Computed values

At the r2SCAN level, a Ge-for-Si substitution (GeSi) in α-quartz silicon(IV) oxide shows a Bader charge of the Ge atom (defect charge 0) of 2.59 e and a Bader charge of the Ge atom (defect charge -2) of 1.44 e.

According to r2SCAN, an O atom (bonded to 4 Zn; to 1 In and 3 Zn without the defect; 2.07 Å from the defect) at an O vacancy (charge +2; the missing O was bonded to 1 In and 2 Zn; nearest metals Zn at 1.9 Å, Zn at 2.3 Å, In at 2.4 Å, Zn at 3.3 Å and In at 3.3 Å) in a-InGaZnO4 obtained at a quenching rate of 270 K ps⁻¹ (remark: such values missed their lab check; a learned potential made the glass) has a quadrupole coupling C_Q of ¹⁷O of 3.11 MHz and a field-gradient asymmetry η of 0.29.

At the r2SCAN level, the W-doped (20-21)[1-210] symmetric tilt grain boundary in hcp Ru (areal solute density 1.39 atoms/nm²) (remark: this method missed its lab check) shows a segregation energy from its most stable site in bulk Ru (negative if bound) (most stable site) of -0.20 eV.

According to transition-state theory on rev-vdW-DF2//r2SCAN+rVV10, the reaction N-H* + SiMe3(NMe2) → N-SiMe3* + HNMe2 (SiMe3(NMe2) = (dimethylamino)trimethylsilane) on dimerized Si(100)-(2×1) slab bearing one NH2 per dimer along one side of the row and one H per dimer along the other (10 Pa gas pressure, 1.18 nm² cell) (remark: not checked against measurements) has a Arrhenius activation energy of desorption of the gaseous product (250 °C) of 0.29 eV and a log10 of the rate constant of desorption of the gaseous product in s⁻¹ (250 °C) of 12.9.

According to harmonic transition-state theory on r2SCAN+rVV10//rev-vdW-DF2, CH2CHCCH(ads) → CHCHCCH(ads) + H(ads) on the Mo(110) surface (remark: the same calculation in rev-vdW-DF2 missed its lab check on barriers) has a log10 of the forward rate constant in s⁻¹ (200 °C) of 8.8, a log10 of the forward rate constant in s⁻¹ (300 °C) of 9.6, a log10 of the forward rate constant in s⁻¹ (400 °C) of 10.2, a log10 of the backward rate constant in s⁻¹ (300 °C, per site at unit coverages) of 5.3 and a log10 of the reaction probability per collision from the gas (300 °C) of 0.0.

According to r2SCAN+rVV10, CF2 on a fluorinated monoclinic HfO2(001) slab with 7.6 F in bridging sites per nm² (adsorbed without dissociation, 0.95/nm²) (remark: one of several forms of this termination; the surface is metastable, as it has a lower form; at best metastable, as a reacted form is lower in r2SCAN+rVV10) has a net Bader charge on the adsorbate of -0.04 e and a vacuum level shift on adsorption of 0.51 eV.

At the r2SCAN level, a Cr-for-Zr substitution (CrZr) in monoclinic zirconium oxide in No. 14 (overall spin moment 0 μB when the defect charge is +2, 1 μB when it is +1) (remark: the same atoms are lower as another defect; the spin is unsure; a lower electronic state was found; such values missed their lab check) shows a relaxation energy (charge +2, from the geometry of charge +1) of 0.90 eV, a Huang Rhys factor (charge +2, from the geometry of charge +1) of 20, an effective phonon energy (charge +2, along the +2/+1 configuration coordinate) of 38 meV, a relaxation energy (charge +1, from the geometry of charge +2) of 1.03 eV, a Huang Rhys factor (charge +1, from the geometry of charge +2) of 29 and an effective phonon energy (charge +1, along the +2/+1 configuration coordinate) of 29 meV.

At the r2SCAN+rVV10 level, TiBr4 adsorbed on the hydroxylated anatase TiO2 (001) surface (4.7 terminal OH nm⁻²) (adsorbed without dissociation, 0.78/nm²) (remark: the real surface's reconstruction is left out) shows a deformation energy of the surface of 2.11 eV, a deformation energy of the adsorbate of 1.86 eV, an interaction energy of the deformed adsorbate and surface of -4.92 eV, a nonlocal dispersion term of the adsorption energy of -0.64 eV, a zero-point energy change on adsorption of 0.02 eV and a highest harmonic wavenumber of the adsorbate of 666 cm-1.

According to TASK, nickel disilicide (NiSi2) in No. 225 (remark: not checked against measurements) has a Fermi surface area summed over both spins of 19.8 Å⁻², a mean Fermi velocity of 8.52 ×10⁵ m/s and a density of states at the Fermi level of 0.237 states/(eV atom).

According to r2SCAN, the tetragonal polymorph of ZrO2 (P42/nmc) with 3.12% of its cation sites taken by Ca and 6.25% by Nb (cell and ions relaxed to zero stress, single Zr29Nb2CaO64 SQS cell) (remark: the same calculation in r2SCAN+rVV10 missed its lab check) has a mean static permittivity (at fixed strain) of 52.7, a lowest principal static permittivity (at fixed strain) of 19.6, a middle principal static permittivity (at fixed strain) of 65.6 and a highest principal static permittivity (at fixed strain) of 72.9.

According to r2SCAN, the fcc Cu Σ3(112)[1-10] symmetric tilt GB with Ta solute (Cu-site substitution, solute areal density 3.19 nm⁻²) has a shortest Ta-Cu distance of 2.53 Å, a Bader charge of the Ta solute of 1.16 e and an expansion normal to the boundary, relative to the clean one of 0.13 Å.

According to r2SCAN+rVV10, the band of the umbrella of CH3 bonded to O (3 modes per cell) at the reacting site after the step N-H* + Hf(OMe)4 → N-Hf(OMe)3* + MeOH on β-Si3N4(0001) surface terminated with 6.0 NH2 and 6.0 NH per nm² (1.5 nm² supercell) (remark: such values missed their lab check in r2SCAN+rVV10; the product may have lower forms) has a harmonic wavenumber of the band's lowest mode of 1457 cm-1 and a harmonic wavenumber of the band's highest mode of 1467 cm-1.